## SnFeMn [#62]
BEEF-vdW results
density of electronic states g(E) within roughly 0.4 eV on either side of the Fermi level: 0.779 states/eV per atom
spin polarization ratio near the Fermi energy: -39.85 %
largest local spin magnetic moment μ_spin: 3.291 Bohr magnetons

## Ir₇CoPd₄ [#5]
DFT (PBEsol) results
density of electronic states g(E) within roughly 0.4 eV on either side of the Fermi level: 1.180 states/eV per atom
spin polarization ratio near the Fermi energy: -0.80 %
largest local spin magnetic moment μ_spin: 1.790 Bohr magnetons

## TiSe₂ [#62]
TM results
density of electronic states g(E) within roughly 0.4 eV on either side of the Fermi level: 0.280 states/eV per atom

## In₃Ni₂Mn [#123], P = 1.5 GPa
DFT (PBEsol) results
density of electronic states g(E) within roughly 0.4 eV on either side of the Fermi level: 0.541 states/eV per atom
largest local spin magnetic moment μ_spin: 3.148 Bohr magnetons

## AgCu₂Sn₃S₈ [#166], same cell size and shape as Ti₃Cu₂AgS₈
DFT (PBEsol) results
density of electronic states g(E) within roughly 0.4 eV on either side of the Fermi level: 0.287 states/eV per atom

## Pd3Zn8 [C2/m]
WC results
density of electronic states g(E) within roughly 0.4 eV on either side of the Fermi level: 0.255 states/eV per atom

## Bi₉Se₄S₂ [#2]
r2SCAN meta-GGA results
density of electronic states g(E) within roughly 0.4 eV on either side of the Fermi level: 0.368 states/eV per atom

## IrLa₂O₅ [#87], P = 10 GPa
SOGGA results
density of electronic states g(E) within roughly 0.4 eV on either side of the Fermi level: 0.542 states/eV per atom

## AuAgV₄S₈ [#8], P = 1.5 GPa
rSCAN results
density of electronic states g(E) within roughly 0.4 eV on either side of the Fermi level: 0.571 states/eV per atom

## CuAg₂SbSe₄ [#42]
MS-PBEl results
density of electronic states g(E) within roughly 0.4 eV on either side of the Fermi level: 0.364 states/eV per atom

## V₂Ta₂NiCo₆ [#156], -4.5% (0001) biaxial strain, out-of-plane dimension fixed
r²SCAN+rVV10 results
density of electronic states g(E) within roughly 0.4 eV on either side of the Fermi level: 0.704 states/eV per atom
energy difference ΔE with respect to the unstrained lattice: 105.3 meV per atom
half-trace of the in-plane stress tensor (compression negative): -34.27 GPa

## Si3NbO8 [Cmmm]
HSE06 hybrid DFT results
density of electronic states g(E) within roughly 0.4 eV on either side of the Fermi level: 0.087 states/eV per atom

## Ga₇N₂As₃Sb₂ [#160], P = 2 GPa
r²SCAN+rVV10 results
density of electronic states g(E) within roughly 0.4 eV on either side of the Fermi level: 0.119 states/eV per atom

## W₂Ca₃N₆ [#139], +2% (001) biaxial strain
DFT (PBEsol) results
density of electronic states g(E) within roughly 0.4 eV on either side of the Fermi level: 0.090 states/eV per atom
energy difference ΔE with respect to the unstrained lattice: 11.31 meV per atom
half-trace of the in-plane stress tensor (compression negative): 6.912 GPa

## Nb₂TaHfS₈ [#12], +1% (100) biaxial strain
vdW-DF-C09 results
density of electronic states g(E) within roughly 0.4 eV on either side of the Fermi level: 0.399 states/eV per atom

## Al₆Co [#166], antiferromagnetic order between adjacent (112̄0) planes
DFT (PBEsol) results
density of electronic states g(E) within roughly 0.4 eV on either side of the Fermi level: 0.509 states/eV per atom
largest local spin magnetic moment μ_spin: 0.000 Bohr magnetons